| Crystal | Case | Functional | Remark | ¹⁷O quadrupole coupling C_Q (eQV_zz/h) [MHz] | Electric field gradient asymmetry parameter |
|---|---|---|---|---|---|
| reduced-density amorphous InGaZnO₄ (ρ = 5.24 g cm⁻³) | O atom (bonded to 3 In and 1 Zn; 2.74 Å from the defect) at an O vacancy holding one H (charge -1; as H on metal; the missing O was bonded to 2 In and 2 Zn; nearest metals In at 1.7 Å, Zn at 1.8 Å, In at 2.1 Å, Zn at 2.3 Å and Ga at 3.4 Å) | r2SCAN | such values missed their lab check; a learned potential made the glass; it may ionize in a larger cell; metals trap two of the electrons, and in HSE06 such forms are almost never as stable as charge +1 | 1.87 | 0.83 |